{"compound": "Ca2PtPd", "space_group": "P4/mmm", "method": "hybrid DFT (HSE06)", "volume per atom [A^3/atom]": 21.4}
{"compound": "SrCuTeF", "space_group": "P4/nmm", "system": "+1.2% uniaxial strain along [100]", "method": "CHGNet 0.3.0 (machine-learned potential)", "strain energy per atom [meV atom⁻¹]": 0.386, "longitudinal stress in uniaxial tension (+) or compression (−) [GPa]": 0.485}